Computed values

| formula | symmetry | case | theory | remark | result |
|---|---|---|---|---|---|
| cubic InP | F4̄3m, No. 216 | Mn_In substitutional defect in the In core of a pure-edge Lomer dislocation, Burgers vector 1/2⟨110⟩, line along ⟨110⟩, glide plane (001), core structure: 5/7 ring, one defect per 16.7 Å of line | r2SCAN | the crystal between the cell's cores is strongly sheared | shortest interatomic distance to Mn at the core in charge state -1 2.43 Å; Löwdin charge on Mn at the dislocation core in charge state -1 1.09 e; Hirshfeld-projected atomic moment of manganese at the dislocation core for defect charge -1 4.37 μB; distance r from the core center, most stable site, charge state -1 9.5 Å; percentage excess in Voronoi volume, in the pristine core, at its preferred site in charge state -1 0.7 % |
| an extra Mn atom in porous organosilicate glass (SiCOH) with two methyl groups to three Si | - | charge +1, mean over cells' lowest sites | r2SCAN | this method missed its lab check; the glass is a bond-switching model | NN distance around Mn 2.26 Å |